First-principles data

1. H–Si(110) (one Si–H bond per surface Si), those unreacted Si-H bonds that were held in place (9 per cell) around the step Si-H* + SiMe3(NMe2) → Si-SiMe3* + HNMe2, 1.3 nm² cell: finite-field PBEsol (remark: not checked against measurements; each bond is taken as a local mode) total IR intensity of their stretching modes before the reaction step (electric field normal to the surface) 70 km/mol
2. SiO2 (amorphous, surface OH: 4.1 nm⁻²), those unreacted O-H bonds that were held in place (2 per cell) around the step O-H* + SiMe3(NMe2) → O-SiMe2(NMe2)* + CH4, 1.5 nm² cell: finite-field PBEsol (remark: not checked against measurements; one small patch, and a learned potential made the glass; each bond is taken as a local mode) total IR intensity of their stretching modes before the reaction step (electric field normal to the surface) 22 km/mol
3. β-Si3N4(0001) with 6.0 NH2 and 6.0 NH per nm², those unreacted N-H bonds that were held in place (22 per cell) around the step N-MoCl4* + NH3 → N-MoCl3(NH2)* + HCl (earlier: MoCl5 binds at N-H and loses Cl as HCl; one surface proton had also moved), 1.5 nm² cell: finite-field PBEsol (remark: not checked against measurements; the product may have lower forms; each bond is taken as a local mode) sum of the infrared intensities of their stretching vibrations after the step, for light polarized along the surface normal 235 km/mol